PBEsol gives a P substitutional ($\mathrm{P_{Ge}}$) in Ge-I (charge +1) a shortest P–Ge distance around P (×4) of 2.44 Å.